tetragonal Sr2CuGaO3S [No. 129], [001]–[110] shear strain: +1.8% by SevenNet-l3i5 (machine-learned potential) → strain energy 0.724 meV per atom, shear stress σs 0.854 GPa
rhombohedral Cd4PbTe5 (cadmium lead telluride) [No. 166], under 3 GPa by DFT-HSE06 → calculated VBM–CBM gap 0.00 eV